Simulation summary

According to PBEsol, a neutral missing tellurium atom (VTe) (site 1 of 4) in ordered Cd0.25Zn0.75Te (R3m) (supercell size: 32 atoms, reference: pure elements) has an E_form of 2.8 eV.

According to SOGGA11, a neutral manganese-on-chromium antisite (MnCr) in Mn2Cr3AlS8 (R-3m) (supercell size: 28 atoms, reference: pure elements) (remark: doubtful: it includes the strain energy of another functional's geometry) has an E_form of 0.4 eV.

According to r2SCAN, tantalum substituting for scandium (TaSc) in ScCo3B2 (P6/mmm) (substituted fraction x = 1/6) has an a of 4.844 Å, a unit cell dimension c of 2.946 Å, an average nearest-neighbor distance at the 20-coordinate dopant site of 2.816 Å and a relative variation of the volume per atom of -0.634 %.

At the mBEEF level, the (100) surface of Sc2Cu2Zn (P4/mbm) (7.0 Å film) (remark: doubtful: it includes the strain energy of another functional's geometry) shows an E_surf of 1.4 J/m2.

According to rVV10, a sheet of NbFeSe2 (P21/c) (1 layer) has a magnetization M of 0.5 μB/atom.

At the r²SCAN+rVV10 level, a neutral Ag-on-Cl antisite (site 2 of 2) in Ag2PbSnCl6 (R3) (30-atom cell, from the pure elements) shows an E_form of 3.3 eV.

According to HSE12, the (10-10) surface of YAuSi (P-62m) (6.0 Å film) (remark: doubtful: it includes the strain energy of another functional's geometry) has an E_surf of 1.7 J/m2.

At the r²SCAN+rVV10 level, a (100)-oriented surface of CoPt2Cu4 (Immm) (4.0 Å thick layer) shows a magnetization M of 0.4 μB/atom.

According to HSE12s, H substituting for O (site 2 of 4) in SrCaRu2O6 (Amm2) (1 in 18) has a DOS within ~0.4 eV of EF of 0.250 states/eV per atom.

According to r2SCAN, a (001)-oriented surface of Ti6C2O (P4_2/mnm) (13.7 Å thick layer) has a work function Φ of 3.2 eV.

According to r2SCAN, a (110)-oriented surface of RuCuZn2 (Fm-3m) (8.3 Å thick layer) has a work function Φ of 4.6 eV.

At the r²SCAN+D3(BJ)-ATM level, ZrSc2Pt3Zn3 (Amm2) shows an atomic volume of 17 A^3/atom.

At the r2SCAN level, yttrium substituting for zirconium (YZr) in HfZrTiPd4As4 (Pm) (substituted fraction x = 1/4) shows an a of 6.523 Å, a unit-cell parameter b of 3.881 Å, a unit cell dimension c of 7.682 Å, an average nearest-neighbor distance at the 15-coordinate dopant site of 3.105 Å and a relative variation of the volume per atom of 0.714 %.

According to r2SCAN, a (001)-oriented surface of RbInPo (Cmcm) (8.3 Å thick layer) has an E_surf of 0.3 J/m2.

At the PET-OMat-S (machine-learned potential) level, CuV2O6 (P-1) shows an atomic volume of 14 A^3/atom.

At the HSE06 level, the (010) surface of Y2ScGaN4 (C2/m) (6.5 Å film) shows a valence band maximum below the vacuum level of 3.7 eV.

At the HISS level, Mn2PtAg (F222) shows a DOS within ~0.4 eV of EF of 0.256 states/eV per atom, a near-EF spin polarization of -5.71 % and a largest on-site spin moment of 4.553 μB.

At the vdW-DF-cx level, HfSnS4 (Pmc2_1) (remark: doubtful: the gap is so narrow that the bands may be inverted) shows a conduction-band effective mass of 0.62 m_0.

According to v2-sregTM, Ag3Sn (P6_3/mmc) has a computed bandgap of 0.0 eV. As measured, Ag3Sn (Pmmn) has a band gap of 0 eV (a metal, no gap).

According to r²SCAN+rVV10, Sc3Pt2Ag3 (P-62m) has a DOS within ~0.4 eV of EF of 0.562 states/eV per atom.

According to HSE06, LiBaInCl6 (P312) has a computed bandgap of 5.2 eV.

At the PBEsol level, a (10-11)-oriented surface of Ti3Nb2Al2 (R-3m) (7.6 Å thick layer) shows a DOS within ~0.2 eV of EF of 1.348 states/eV per atom.

At the SevenNet-0 (machine-learned potential) level, a neutral missing aluminum atom (VAl) (next to 3 Ga, 2 Ge and 5 W) in W3GaAl3Ge2 (C2) (supercell size: 27 atoms, reference: pure elements) shows an E_form of 1.5 eV.

According to LDA, the (100) surface of Ga3NPSb (Imm2) (5.5 Å film) (remark: doubtful) has a work function Φ of 4.8 eV.